Calculated properties

Compound, Symmetry, System, Theory, Remark, Result
single Sc atom on free-standing ML 1H-WSe2 with a pair of nearest-neighbour vacant Se columns, -, -, RPBE on r2SCAN+rVV10 geometries, the same calculation in r2SCAN+rVV10 missed its lab check, "adsorption energy at the most stable site, relative to the isolated atom (positive = bound) 4.22 eV; transition-state energy relative to the isolated atom, for passage through the sheet -2.93 eV; relative energy of the deepest site (zero: adatom on pristine sheet) -3.31 eV; ΔETS for passing through the sheet (ref. adatom on pristine sheet) -2.03 eV"
iridium (Ir), Fm-3m, "Mn-Mn pair (Mn on Ir's site), AFM pair configuration, d = 4.72 Å vs 4.72 Å on the ideal lattice, 2 host neighbors in common, 108-site cell", r2SCAN meta-GGA, this method missed its lab check on indium's pairs in Cu and Ag, binding energy (positive for attraction) -0.017 eV
cobalt (Co), Fm-3m, "C-C pair (interstitial C), 108-site supercell, pair separation 3.72 Å, 1 common host neighbor, each C coordinated by 6 Co", r2SCAN meta-GGA, not checked against measurements; r2SCAN overstates cobalt's moment, binding energy (positive for attraction) 0.158 eV
ruthenium metal (Ru), P63/mmc, "Ti-S pair (Ti on Ru's site and S on Ru's site), 96-atom host supercell", RPBE on rescaled r2SCAN geometries, the same calculation in r2SCAN missed its lab check on indium's pairs in Cu and Ag, "binding energy (most stable structure identified, positive for attraction and negative for repulsion) 0.313 eV"
copper dialuminide (CuAl2), I4/mcm, "W-O pair (W on Al's site and interstitial O), θ structure, 96-site cell, d = 3.59 Å, 1 host atom neighbouring both, O with 4 Al neighbours", RPBE on rescaled r2SCAN geometries, "not checked against measurements; the interaction reaches far, so further shells and periodic images may matter", binding energy (positive for attraction) 0.186 eV
one Fe atom on suspended single-layer 1H-MoSe2 with a vacancy cluster of one Mo plus its six nearest-neighbour Se atoms, -, -, r2SCAN+rVV10, this method missed its lab check; the empty opening is metastable; a lower state that displaces an atom of the sheet isn't counted, "adsorption energy at the most stable site, relative to the isolated atom (positive = bound) 5.44 eV; relative energy of the deepest site (zero: Fe atom in its bulk) -0.56 eV; relative energy of the deepest site (zero: adatom on pristine sheet) -3.77 eV"
Sr single atom + V_Se(top) in free-standing GaSe monolayer, -, -, RPBE on r2SCAN+rVV10 geometries, the same calculation in r2SCAN+rVV10 missed its lab check, "adsorption energy at the most stable site, relative to the isolated atom (positive = bound) 2.09 eV; transition-state energy relative to the isolated atom, for passage through the sheet -0.84 eV; relative energy of the deepest site (zero: adatom on pristine sheet) -1.14 eV; ΔETS for passing through the sheet (ref. adatom on pristine sheet) 0.10 eV"
"single Ca atom on S-deficient freestanding monolayer 1T-PtS2, one S atom removed from the top surface", -, -, r2SCAN+rVV10, this method missed its lab check, "adsorption energy at the most stable site, relative to the isolated atom (positive = bound) 4.58 eV; transition-state energy relative to the isolated atom, for passage through the sheet -1.93 eV; relative energy of the deepest site (zero: Ca atom in its bulk) -2.34 eV; transition-state energy for passing through the sheet, relative to bulk Ca 0.31 eV; relative energy of the deepest site (zero: adatom on pristine sheet) -1.47 eV; ΔETS for passing through the sheet (ref. adatom on pristine sheet) 1.18 eV"
molybdenum (Mo), Im-3m, "Mn-N pair (Mn on Mo's site and interstitial N), 108-atom host supercell", RPBE on rescaled r2SCAN geometries, "not checked against measurements; the functionals find different magnetic states; the interaction reaches far, so further shells and periodic images may matter", "binding energy (most stable structure identified, positive for attraction and negative for repulsion) 0.775 eV"
one N guest atom on suspended monolayer graphene with a six-vacancy pore (one ring), -, -, rev-vdW-DF2 on r2SCAN+rVV10 geometries, barely checked against measurements, "Eb (most stable site, vs. free atom, positive when bound) 7.55 eV; adsorption energy referenced to ½ N2, at the deepest site -2.43 eV; ΔE vs a pristine-sheet adatom (deepest site) -6.76 eV"
one Br atom on free-standing pristine monolayer 1H-WSe2, -, -, r2SCAN+rVV10, barely checked against measurements, "Eb (most stable site, vs. free atom, positive when bound) 0.82 eV; adsorption energy referenced to ½ Br2, at the deepest site 0.33 eV"
copper (Cu), Fm-3m, "Ni-Cl pair (Ni on Cu's site and Cl on Cu's site), 108-site cell, d_pair = 2.24 Å, site-to-site distance 2.53 Å, 4 host neighbors in common", RPBE on rescaled r2SCAN geometries, the same calculation in r2SCAN missed its lab check on indium's pairs in Cu and Ag, binding energy (positive for attraction) -0.009 eV